Simulation summary

[r2SCAN meta-GGA] Tl2LiAgIBrCl2 (Pmm2) (remark: doubtful: the cell and its end members may not have kept one structure): energy of mixing from Tl2LiAgBr2Cl2 and Tl2LiAgI2Cl2 in the Pmm2 structure = -4.716 meV/atom